DFT results

Calculations on Sr2Mo2CP2 [C2/m] with r2SCAN yield a mean distance from the Mo site to its first shell of neighbours of 1.968 Å.